Computed values

Formula & Space group & Theory & Remark & Total magnetic moment per atom [μB/atom] \\
\hline
GeKO$_{5}$Ta & Pna2$_{1}$, no. 33 & r²SCAN & - & 0.00 \\
Ga$_{2}$O$_{5}$Si & Pnnm, no. 58 & optB86b-vdW & - & 0.00 \\
TlBiO3 & Pna21 & r²SCAN & - & 0.00 \\
CsK$_{2}$Sc$_{9}$Te$_{12}$ & C2/m, no. 12 & r2SCAN+rVV10 & - & 0.00 \\
AgMoO$_{3}$ & Pm$\bar{3}$m, no. 221 & r²SCAN & the magnetic order is undecided & 0.04 \\
CdP$_{2}$S$_{2}$Ta$_{3}$ & P$\bar{3}$m1, no. 164 & r²SCAN & - & 0.00 \\
Br$_{5}$S$_{3}$Sb$_{3}$Sn & P1, no. 1 & r2SCAN+rVV10 & - & 0.00 \\
RhTaO4 & Cmm2 & r²SCAN & - & 0.00 \\
Ag$_{3}$Ga$_{4}$Mg$_{8}$Se$_{16}$Tl & Imm2, no. 44 & HSEsol & - & 0.00 \\
OSbTl$_{3}$ & Cm, no. 8 & r2SCAN+rVV10 & - & 0.00 \\
LiCu7Mo3O16(ClO4) & Pm & HSE06 & the magnetic order is undecided & 0.03 \\
LiNb$_{2}$S$_{4}$ & R$\bar{3}$m, no. 166 & optB86b-vdW & - & 0.00 \\